* gas-phase reaction SiCl(CH3)3 → Si(CH2)(CH3)2 + HCl: ωB97M-V//PBE0-D3(BJ) (remark: this method missed its lab check on main-group barriers; the saddle lies below the separated products) Eyring activation enthalpy at 298 K (single step) 310.2 kJ/mol
* indium- and antimony-doped TiO₂ anatase (4 In and 4 Sb in place of titanium in 8 formula units), most stable ordering identified (I4̄m2), optimized at zero stress, undistorted anatase axes labeled so that a ≤ b: DFT-LDA (remark: the same calculation in PBEsol on the r2SCAN+rVV10 structure missed its lab check) ε_∞,aa 4.20, optical dielectric constant along the b axis 4.20, optical permittivity ε_∞ along c 4.20
* the reaction SiCH3* → CH3* + Si* on Si-terminated IrSi(011) (axes b < a < c): rev-vdW-DF2 C-Si bond length in the transition state (breaking bond) 2.09 angstrom, magnitude of the TS imaginary frequency with the slab atoms held fixed 199 cm⁻¹, net atomic Bader charges summed over the adsorbate in the transition state 0.52 e, E_ZPE(TS) − E_ZPE(IS) -0.05 eV
* GaN, aluminum–nitrogen complex (Al_Ga–Nᵢ), charge +1, spin 1, about Cs symmetry, nucleus: Ga with 4 N at 1.96 Å, 2.92 Å from the atom with the most spin: DD-PBE0 on HSE06 geometries (remark: the isotropic part lacks core polarization) Fermi contact term for ⁶⁹Ga -8.23 MHz, b(⁶⁹Ga) (axial hf term, A∥ = a + 2b) 0.62 MHz